First-principles data

formula, space group, theory, remark, mean distance from the Co site to its 12 nearest neighbours [Å]
TaCo5, C2/m, r2SCAN, -, 2.546
Mn2Fe5Co3, P2/m, PBEsol, doubtful, 2.443
Mn3Fe7Co2Pd2, P4mm, PBEsol, doubtful, 2.478
Fe2PtCo2Ni2, C2/m, PBEsol, -, 2.524
CoPdTi2, Pm, PBEsol, -, 2.723
PdCo6, C2/m, r2SCAN, -, 2.525